caesium nitrite in Imm2 / r²SCAN+rVV10 / formation energy -1.01 eV per atom; vs experimental value: CsNO2 (Pm-3m): formation enthalpy = -85 kcal/mol (298 K)
Nd2NiCuC4 in Pmm2 / r2SCAN / formation energy -0.22 eV per atom
Rb3Cu3Se2S in Cmcm, non-spin-polarized / r²SCAN+rVV10 / formation energy -0.81 eV per atom
NaPt3B in Pm-3m / r²SCAN+rVV10 / formation energy -0.29 eV per atom
BaW2S7 in C2 / r²SCAN+rVV10 / formation energy -0.83 eV per atom
Ba2Ni2Ga3Ge in Cm / r2SCAN / formation energy -0.49 eV per atom
U2Co3Ge in P63/mmc / r2SCAN / formation energy -0.27 eV per atom
rock-salt SrTe in Fm-3m / r²SCAN+rVV10 / formation energy -2.04 eV per atom